| Formula | Space group | Case | Theory | Remark | Volume [Å³ per atom] |
|---|---|---|---|---|---|
| HfTi$_2$Cr$_2$N$_5$ | R3m | ordered R3m structure with 10% unlike-atom pairs | MACE-MPA-0 (machine-learned potential) | not the ground state | 9.7 |
| RuCuAl4 | C2/m | - | PET-OMat-S (machine-learned potential) | doubtful: it relaxed to a cell whose proportions differ from the given one's by over 8% | 14.3 |
| NiTa$_2$Br$_{12}$ | P$\bar{1}$ | - | rVV10 | - | 28.3 |
| SiSSe | Ima2 | - | rVV10 | - | 26.5 |
| Zr$_8$Rh$_2$FeNi | P42$_1$2 | biaxially strained by -0.75% in the (001) plane | GGA-PBEsol | - | 18.4 |
| Nb$_6$Cu$_7$ | R$\bar{3}$m | - | r²SCAN | - | 14.4 |
| CrPt$_{12}$Zn$_3$ | P4/mmm | - | PET-OMat-S (machine-learned potential) | - | 15.0 |
| La5As4Sb | R-3m | - | SevenNet-l3i5 (machine-learned potential) | - | 30.7 |